Computed values

Within LDA on r2SCAN+rVV10 geometries, a T-phase (P42/nmc) HfO2 (101) film with 6 layers of metal ions and vacuum on both sides (indexed on a 3.6 × 3.6 × 5.2 Å cell, bare, doped with 2 Lu for Hf and 1 O vacancy per 45 Å² cell, dopants in the second cation layer) (remark: not checked against measurements; the doped film is only metastable) is found to have a solution energy (taking up bixbyite Lu2O3 and giving off monoclinic HfO2) of -0.589 eV per Lu and a change in the vacuum level difference across the slab relative to the undoped slab (surface closer to the dopants minus surface farther away) of -0.93 eV.